DFT results

r²SCAN on HSE06 geometries gives chlorine substituting for oxygen paired with aluminum substituting for zirconium (Cl_{O}–Al_{Zr}) in monoclinic zirconia in #14 (charge -1, spin 1/2, on the O site with 3 Zr at a mean 2.09 Å, about C1 symmetry, nucleus: Zr with 6 O at 2.11 to 2.29 Å and 1 Cl at 2.52 Å, with the most spin) (remark: hardly checked against measurements for such a metal; much of the isotropic part may be the PAW potential's error; the isotropic part is numerically unsure by about 3 MHz; the orbital term is left out, and may be large; the isotropic part lacks core polarization; in a test radical the isotropic part was over 25% off the all-electron value) an isotropic ⁹¹Zr hyperfine coupling a of 44.4 MHz.